{"compound": "tetragonal (P42/nmc) HfO2 with Ba on 6.25% of the cation sites and compensating vacancies on 3.12% of the O sites", "system": "clamped to the polar phase's (001) plane at -2% biaxial strain, in its own lowest orientation, one quasi-random Hf30Ba2O62 cell", "method": "r2SCAN+rVV10", "remark": "this method missed its lab check; the tetragonal cell is distorted, and is tetragonal only on average", "average clamped static dielectric constant": 25.1, "out-of-plane static dielectric constant at fixed strain, with the fourfold axis along the film normal": 22.1, "ε_min^S (static, smallest principal value)": 21.3, "intermediate principal static dielectric constant at constant strain": 26.7, "largest principal low-frequency dielectric constant, clamped (fixed strain)": 27.3}
{"compound": "4H-silicon carbide", "system": "pair made of magnesium replacing silicon and germanium replacing silicon (MgSi–GeSi), hk configuration on Si sites, total magnetic moment 1 μ_B for q = -1 and 0 μ_B for q = -2", "method": "DD-r2SCAN", "remark": "the pair isn't bound at some charges", "generalized coordinate change ΔQ, charge states -1/-2 [amu^½ Å]": 0.85, "maximum atomic displacement between charge states -1 and -2 [Å]": 0.07}
{"compound": "monoclinic zirconia", "system": "pair made of silicon replacing zirconium and niobium replacing zirconium (SiZr–NbZr), charge -1, spin 1, about C1 symmetry, nucleus: Nb with 7 O at 2.15 to 2.30 Å, part of the defect and with the most spin", "method": "r2SCAN on HSE06 geometries", "remark": "transition-metal guests' couplings missed their lab check; the orbital term is left out, and may be large; in a test radical the isotropic part was over 25% off the all-electron value", "dipolar ⁹³Nb hyperfine coupling T (A∥ = A_iso + 2T) [MHz]": 24.1}
{"compound": "single Co adatom at a close-packed step of Pt(100)", "method": "transition-state theory on PBEsol with r2SCAN+rVV10's prefactor", "remark": "the same calculation in r2SCAN+rVV10 missed its lab check on barriers", "hop frequency per pathway for crossing the descending step at 25 °C [s⁻¹]": 4.9e-08, "hop frequency per pathway for crossing the descending step at 100 °C [s⁻¹]": 0.00051, "hop frequency per pathway for crossing the descending step at 250 °C [s⁻¹]": 19, "hop frequency per pathway for crossing the descending step at 400 °C [s⁻¹]": 6700}
{"compound": "amorphous Hf2Si2O5N2", "system": "reaction Si-N + HCl → Si-Cl + H-N of one molecule with one Si-N bond, at one 1.78 Å bond picked for a low product and as typical, with the attacked Si bonded to 3 O and 1 N, and the leaving N to 3 Si at angles of 116° and 120° to the bond", "method": "r2SCAN+rVV10", "remark": "a learned potential made the glass; the molecule falls apart with no barrier", "ΔE_ZPE for the reaction (starting from the free gas and the empty glass) [eV]": 0.18}
{"compound": "MoOF4(ads) → MoOF3(ads) + F(ads) on Mo(110) at a CO precoverage of 10.7 nm⁻²", "system": "simulation cell of 1.12 nm² in the surface plane", "method": "rev-vdW-DF2", "remark": "this method missed its lab check on clean surfaces' barriers; it binds differently on the clean surface", "ΔETS relative to the clean surface (gas-phase reference for both) [eV]": 2.89}
{"compound": "antiparallel bilayer of CdI2-type CaCl2 in AbC CbA stacking", "system": "sites labeled bottom to top, uppercase for anions and lowercase for cations", "method": "optB86b-vdW", "remark": "not checked against measurements", "energy difference relative to the AbC AcB stacking configuration [meV per unit cell]": 70.35, "interlayer gap Δz between the interfacial atomic planes [Å]": 3.652}
{"compound": "zircon (ZrSiO4)", "system": "pair made of a vacancy on the oxygen sublattice and aluminum replacing silicon (VO–AlSi), charge 0, spin 1/2, about Cs symmetry, nucleus: Zr with 7 O at 2.09 to 2.23 Å, 3.07 Å from the atom with the most spin", "method": "r2SCAN on HSE06 geometries", "remark": "the isotropic part is numerically unsure by about 3 MHz; the isotropic part lacks core polarization; in a test radical the isotropic part was over 25% off the all-electron value", "isotropic hyperfine parameter a for zirconium-91 [MHz]": -2.04}
{"compound": "pair of neutral Lu atoms in vacuum", "system": "zero of energy at infinitely separated atoms, lowest electronic state obtained", "method": "scalar-relativistic LDA", "remark": "not checked against measurements", "interaction energy at a separation of 0.4 Å [eV]": 9594.5, "interaction energy at a separation of 0.45 Å [eV]": 6625.1, "interaction energy at a separation of 0.5 Å [eV]": 4699.0, "interaction energy at a separation of 0.6 Å [eV]": 2411.4, "interaction energy at a separation of 0.7 Å [eV]": 1293.4, "interaction energy at a separation of 0.8 Å [eV]": 727.1}
{"compound": "non-crystalline Ga-Zn oxide of metal composition Ga:Zn = 1:2", "system": "O atom (bonded to 1 Ga and 3 Zn at 1.87 to 2.06 Å) (the lower in coupling of 2 such), defect-free, melt-quenched sample 6", "method": "r2SCAN", "remark": "such values missed their lab check; a learned potential made the glass", "C_Q (e²qQ/h) of ¹⁷O [MHz]": -3.68, "quadrupole asymmetry parameter η": 0.37}
{"compound": "H-Si(100)(2×1) with one Si-H bond on each dimer atom", "system": "one impact of a neutral 50 eV Ar atom, polar angle 55° from the surface normal, flight line 1.74 Å from H 1.4 Å over the top and 0.54 Å from H 1.4 Å over the top, slab temperature 0 K, depth = distance below the highest host atom, negative if above", "method": "r2SCAN molecular dynamics", "remark": "one trajectory, not a mean", "projectile–nearest-atom separation at 0.8 fs [Å]": 3.00, "projectile–nearest-atom separation at 5 fs [Å]": 2.51, "projectile–nearest-atom separation at 9.2 fs [Å]": 2.12, "projectile–nearest-atom separation at 13.4 fs [Å]": 1.93, "projectile–nearest-atom separation at 17.6 fs [Å]": 2.00, "projectile–nearest-atom separation at 21.9 fs [Å]": 2.38}
{"compound": "HZO", "space_group": "Pc, No. 7", "system": "pair made of yttrium replacing hafnium and carbon replacing oxygen (YHf–CO), polar orthorhombic phase, Hf and Zr in alternate (001) planes, charge 0, spin 1/2, on the O site with 2 Hf and 2 Zr at a mean 2.19 Å, about C1 symmetry, nucleus: Y with 7 O at 2.16 to 3.02 Å and 1 C at 2.61 Å, part of the defect, 2.61 Å from the atom with the most spin", "method": "r2SCAN on HSE06 geometries", "remark": "this charge is never the stable one", "∫(ρ↑ − ρ↓) dV over the atom's Voronoi cell [electrons]": 0.026}
{"compound": "polar orthorhombic (Pca21) HfO2 with Mg on 6.25% of the cation sites and W on 6.25% of the cation sites", "system": "zero stress, one Hf28Mg2W2O64 special quasirandom structure (SQS)", "method": "PBEsol", "remark": "not checked against measurements", "computed band gap (counting any defect levels) [eV]": 2.53}
{"compound": "aqueous cleavage of the Ge-Ge bond of GeH2-Ge on an edge of a ten-atom cage cut from germanium and capped with H, as on a (100) face (a cluster model of germanium) by HF", "system": "3 additional explicit water molecules, 1 M etchant, direct pathway without an adduct, not the lowest path found", "method": "r2SCAN-D4/SMD//B3LYP-D4", "remark": "this method missed its lab check; ωB97M-V's barriers for Ge and SiGe are far above those from measured etch rates", "largest free energy barrier at 25 °C measured from the reactants or any preceding minimum [kJ/mol]": 165.8}
{"compound": "one F atom on free-standing pristine graphene", "method": "r2SCAN+rVV10", "remark": "r2SCAN+rVV10 missed the one such barrier measured; bonds of the sheet break open", "ETS for permeation (relative to the free atom) [eV]": 7.77, "transition-state energy for passing through the sheet, relative to ½ F2 [eV]": 8.61}
{"compound": "germanium", "system": "pair made of lithium at an interstitial site and a boron substitutional (Li_i–B_Ge), defect charge 0, lattice constants taken from experiment", "method": "r2SCAN", "mean Bader charge per atom for 3 Ge atoms lying 2.1 Å from the defect center [e]": 0.03, "mean Bader charge per atom for 3 Ge atoms lying 3.1 Å from the defect center [e]": -0.15, "Bader charge on a single Ge atom at 3.3 Å from the defect centre [e]": 0.13, "mean Bader charge per atom for 3 Ge atoms lying 3.7 Å from the defect center [e]": -0.06, "Bader charge on a single Ge atom at 4.1 Å from the defect centre [e]": 0.00, "mean Bader charge per atom for 3 Ge atoms lying 4.9 Å from the defect center [e]": -0.01}
{"compound": "theta-alumina", "space_group": "C2/m, No. 12", "system": "pair made of nitrogen replacing oxygen and fluorine replacing oxygen (NO–FO), charge +1, spin 1/2, on the O site with 3 Al at a mean 1.83 Å and the O site with 3 Al at a mean 1.79 Å, about C1 symmetry, nucleus: N with 3 Al at 1.83 to 1.88 Å, part of the defect and with the most spin", "method": "r2SCAN on HSE06 geometries", "remark": "in a test radical the isotropic part was over 25% off the all-electron value", "isotropic part of the nitrogen-14 hyperfine tensor [MHz]": 48.5, "¹⁴N dipolar HFCC A_dip (A∥ = A_iso + 2A_dip) [MHz]": 39.9}
{"compound": "InMe3 adsorbed on bare tetragonal SrTiO3(001), TiO2-ended", "system": "coverage 0.83 per nm², reacted: split into InCH3 (on O) and 2 × CH3 (on Ti), 2 In-C bonds opened", "method": "r2SCAN+rVV10", "remark": "the real surface's reconstruction is left out", "shortest bond length between an In atom of the adsorbate and an O atom of the surface [Å]": 2.17, "shortest bond length between an C atom of the adsorbate and an Ti atom of the surface [Å]": 2.12}
{"compound": "rhombohedral lanthanum aluminate", "space_group": "R-3c, No. 167", "system": "pair made of nitrogen replacing oxygen and fluorine replacing oxygen (NO–FO), lowest-energy structure taken separately for each charge", "method": "HSE06", "remark": "rough, as the host's stress is far from linear; the supercell may bias an open shell's anisotropy; its two charges lie on unlike sites or axes; it may have changed its form; not checked against measurements", "ε(+1/0) − E_VBM at -2% biaxial (001) strain [eV]": 1.843}
{"compound": "initially bare cubic TaN(100), then modified (added Cl: 1.3 per nm²)", "system": "recoil ejection of Cl from the surface, outermost Cl coordinated to 1 Ta of the surface, one run after a 4.672 eV kick straight out along the normal, lateral cell area 0.77 nm², 0 K", "method": "r2SCAN molecular dynamics", "remark": "the fragment may still share charge with the slab where its flight was stopped", "PE gain (t = 10.37 fs) [eV]": 0.70, "PE gain (t = 22.63 fs) [eV]": 1.65, "PE gain (t = 36.84 fs) [eV]": 2.41, "PE gain (t = 50.3 fs) [eV]": 2.84, "PE gain (t = 67.14 fs) [eV]": 3.09}
{"compound": "AuAl2", "space_group": "Fm-3m", "system": "Be on Al's site", "method": "r2SCAN", "remark": "not checked against measurements", "solution energy of Be relative to bulk Be and bulk Al [eV]": 1.03}
{"compound": "reaction [Te(HO2)(OH)3] + H2O2 ⇌ [Te(HO2)2(OH)2(H2O)] in aqueous solution", "system": "ligand, in any protonation state: peroxide", "method": "PBE0-D3(BJ)/SMD//B3LYP-D4 with no outer waters", "remark": "not checked against measurements, and ωB97M-V/SMD's mean absolute error on binding constants is 9.3 log units", "decimal logarithm of the equilibrium constant K at 25 °C": -1.7}
{"compound": "hydroxylated bixbyite Y2O3(111), with 3.1 bridging OH per nm²", "system": "etch step *Y + *OH + HF(g) + H2O(g) → *Y-F + H2O(g) + H2O(g) (HF turning OH into H2O, with H2O as the proton's relay), lateral cell area of 1.94 nm²", "method": "RPBE//r2SCAN+rVV10", "remark": "not checked against measurements; a lower path may exist", "energy barrier from the adsorbed state [eV]": 0.58, "TS energy relative to separated reactants [eV]": -0.22, "backward barrier from the adsorbed product state [eV]": 1.40}
{"compound": "non-crystalline In-Ga oxide of metal composition In:Ga = 3:1", "system": "In atom (bonded to 6 O; 3.68 Å from the defect) at an O vacancy holding two H (charge +2; as one H on metal and a hydroxyl; the missing O was bonded to 3 In and 1 Ga; nearest metals Ga at 2.0 Å, In at 2.1 Å, In at 2.2 Å, In at 2.4 Å and In at 3.6 Å)", "method": "LAK on r2SCAN geometries", "remark": "such values missed their lab check, which had only other elements; a learned potential made the glass", "¹¹⁵In quadrupolar coupling constant C_Q [MHz]": 231}
{"compound": "monoclinic Al8Mo3", "space_group": "C2/m, No. 12", "system": "single additional Mo atom, on the Al sublattice, displacing the host Al, monoclinic cell with β = 101°", "method": "r2SCAN", "ΔV_rel, 220-site supercell [Å^3]": 25.8, "minimum interatomic distance between the defect atom and Mo [Å]": 2.59}
{"compound": "O interstitial near the amorphous Al2O3/amorphous SiO2 interface", "system": "distance to interface 2 = 5.5 Å, in a-Al2O3, CN(O) = 1 at q = +2, CN(Al) = 2 at q = -2", "method": "HSE06", "remark": "one site in one model; a metastable level; the defect moves or rebonds away from this site; not converged with the cell's size; its depth differs with its charge; this method missed its lab check", "(-1/-2) charge transition level above the a-Al2O3 VBM [eV]": 1.86, "E_CBM(a-Al2O3) − ε(-1/-2) [eV]": 3.58, "(-1/-2) charge transition level above the a-SiO2 VBM [eV]": 2.35, "E_CBM(a-SiO2) − ε(-1/-2) [eV]": 5.12}
{"compound": "p(2×2) asymmetric-dimer phase of clean Si0.5Ge0.5(100)", "system": "C atom (bonded to H and 2 C; C-C 1.38 to 1.43 Å) of intact adsorbed Ru(EtCp)2, adsorbed at an areal density of 0.82/nm²", "method": "PBEsol ΔSCF on r2SCAN+rVV10 geometries", "remark": "not checked against measurements; one random arrangement of the alloy; partly dissociated, with a bond stretched by over 18%; less sure, as electrons probably drifted into a level that the hole pulls down", "core-level C 1s binding-energy shift (relative to C bonded to H, 2 C and Ru in gaseous Ru(EtCp)2, 1.43, 1.43 and 2.18 Å from its heavy neighbours) [eV]": -0.94}
{"compound": "m-phase HfO2 (P21/c) with a titanium content of 12.5% of all cations", "system": "film constrained in plane to the (111) net of the polar phase, biaxially strained by +2%, own lowest-energy orientation, alloy modeled by one Hf28Ti4O64 SQS", "method": "PBEsol", "remark": "not checked against measurements", "film energy relative to the polar orthorhombic phase (Pca2_1) film [meV per formula unit]": -23.2}
{"compound": "non-crystalline In-Ga oxide of metal composition In:Ga = 1:5", "system": "Ga atom (bonded to 6 O; 2.92 Å from the defect) at interstitial H (charge -1; as H on metal; nearest metals Ga at 1.6 Å, Ga at 1.9 Å, Ga at 2.6 Å, Ga at 2.9 Å and Ga at 3.0 Å)", "method": "HSE06 on r2SCAN geometries", "remark": "such values missed their lab check; a learned potential made the glass; usually not the lowest form at this charge; the sign means little, as η is near 1", "⁷¹Ga quadrupolar coupling constant C_Q [MHz]": 4.4}
{"compound": "m-phase Hf0.25Zr0.75O2 (P21/c) with a titanium content of 6.25% of all cations", "system": "zero stress, one Zr23Hf7Ti2O64 special quasirandom structure (SQS)", "method": "HSE06", "average clamped static dielectric constant": 20.3, "ε_min^S (static, smallest principal value)": 16.4, "intermediate principal static dielectric constant at constant strain": 20.8, "largest principal low-frequency dielectric constant, clamped (fixed strain)": 23.5}
{"compound": "sublimation Ga2(C5H10N)2(Me)4(s) → Ga2(C5H10N)2(Me)4(g) (C5H10N has SMILES [NH-]C1CCCC1)", "system": "molecular crystal, space group P21, hypothetical packing copied from the Al analogue", "method": "rev-vdW-DF2", "remark": "this method missed its lab check on differences between like compounds; probably too high, as the crystal has no thermal expansion or disorder", "sublimation entropy ΔS_sub at 298 K and 1 bar [J/(mol K)]": 249}
{"compound": "bare Ni(111)", "system": "ordered monolayer of the alcohol C10H5F17O (R-OH → RO* + ½ H2, R = 1H,1H,2H,2H-perfluorodecyl), 3.21 molecules per nm², 1 per cell", "method": "BEEF-vdW on rev-vdW-DF2 geometries", "remark": "this kind of calculation missed its lab check; such changes were mostly too negative", "work function change upon coating [eV]": -0.39}